Simulation summary

With DFT (PBE), we obtain for the neutral Al vacancy (VAl) (next to 1 In and 3 Se) in a sheet of aluminum indium gallium selenide Al₂InGaSe₄ (32-site supercell) (remark: doubtful: the moment doesn't fit the electron count, so bands are partly filled on this k-mesh) a total spin magnetic moment of the cell of 0.587 Bohr magnetons and a largest local spin magnetic moment μ_spin of 0.024 Bohr magnetons.
With r2SCAN meta-GGA, we obtain for a N-on-O substitution (NO) (next to 1 W) in tungsten trioxide (space group P4̄2₁m) (dopant: N, 4.17%) a total spin magnetic moment of the cell of 1 Bohr magnetons and a largest local spin magnetic moment μ_spin of 0.522 Bohr magnetons.
With DFT (PBEsol), we obtain for neutral antisite Cd on the Pt sublattice (CdPt) in cadmium platinum fluoride CdPtF₆ (space group R3̄) (32-site supercell) (remark: doubtful: the moment doesn't fit the electron count, so bands are partly filled on this k-mesh) a total spin magnetic moment of the cell of 1.407 Bohr magnetons and a largest local spin magnetic moment μ_spin of 0.124 Bohr magnetons.
Calculations on neutral antisite Zr on the Ba sublattice (ZrBa) in barium zirconium tin oxide Ba₂ZrSnO₆ (space group Fm3̄m) (40-site supercell) with DFT (PBEsol) (remark: doubtful) yield a total spin magnetic moment of the cell of 1.924 Bohr magnetons.
With WC, we obtain for a Ge-on-P substitution (GeP) in Al₂NP (space group R3m) (dopant: Ge, 25%) (remark: doubtful) a total spin magnetic moment of the cell of 0.001 Bohr magnetons and a largest local spin magnetic moment μ_spin of 0.000 Bohr magnetons.
With PBE+D3(BJ), we obtain for In₅SiGa₂Te₂Se₆ (space group P3m1) (near configuration) (remark: doubtful) a total spin magnetic moment of the cell of 0.216 Bohr magnetons and a largest local spin magnetic moment μ_spin of 0.035 Bohr magnetons.
With SCAN, we obtain for a neutral H interstitial (Hᵢ) in yttrium tantalum niobium oxide Y₂TaNbO₈ (space group C2) (24-site supercell) a total spin magnetic moment of the cell of 1 Bohr magnetons and a largest local spin magnetic moment μ_spin of 0.808 Bohr magnetons.
With DFT (PBEsol), we obtain for the neutral Mg vacancy (VMg) (site 2 of 2) in magnesium cadmium zinc oxide Mg₂CdZnO₄ (space group Pm) (32-atom supercell, +0.8% in-plane biaxial strain, (001)-oriented in the ordered crystal's frame) a total spin magnetic moment of the cell of 1.968 Bohr magnetons and a largest local spin magnetic moment μ_spin of 0.302 Bohr magnetons.